{"formula": "O vacancy near where SiO2 meets the (11-20) face of 4H-SiC", "case": "layer: amorphous SiO2, distance from interface 2: 4.7 Å, bonded atoms: 2 Si", "xc": "HSE06", "remark": "one site in one model; not converged with the cell's size; this method missed its lab check", "thermodynamic transition level ε(+2/0) relative to the 4H-SiC valence band maximum [eV]": 0.93, "ε(+2/0) relative to the conduction band minimum of 4H-SiC, measured downward [eV]": 2.21, "ε(+2/0) − E_VBM, a-SiO2 [eV]": 3.14, "thermodynamic transition level (+2/0), energy below the conduction band minimum of amorphous SiO2 [eV]": 4.34}